Q: What does DFT-r2SCAN give for ordered Sc2Ge0.5Si0.5C [P-6m2]?
A: The states at the Fermi level per eV per atom of its element (Sc 3d) is 0.15, the states at the Fermi level per eV per atom of its element (Ge 4s) is 0.023, the states at the Fermi level per eV per atom of its element (Ge 4p) is 0.31, the states at the Fermi level per eV per atom of its element (Si 3p) is 0.32 and the states at the Fermi level per eV per atom of its element (C 2p) is 0.013.

Q: What does DFT-r2SCAN give for RhMg2Li [Fm-3m]?
A: The states at the Fermi level per eV per atom of its element (Rh 4d) is 0.35.

Task: estimate the DFT-r2SCAN result for Ga8ZnPt6 [R-3].
Answer: states at the Fermi level per eV per atom of its element (Pt 5d) 0.15, states at the Fermi level per eV per atom of its element (Zn 3d) 0.010, states at the Fermi level per eV per atom of its element (Ga 4s) 0.052 and states at the Fermi level per eV per atom of its element (Ga 4p) 0.18

Q: What does DFT-r2SCAN give for Yb3Cu6Sn5 [Immm]?
A: The states at the Fermi level per eV per atom of its element (Yb 5d) is 0.43, the states at the Fermi level per eV per atom of its element (Yb 4f) is 1.55, the states at the Fermi level per eV per atom of its element (Cu 3d) is 0.10, the states at the Fermi level per eV per atom of its element (Sn 5s) is 0.036 and the states at the Fermi level per eV per atom of its element (Sn 5p) is 0.40.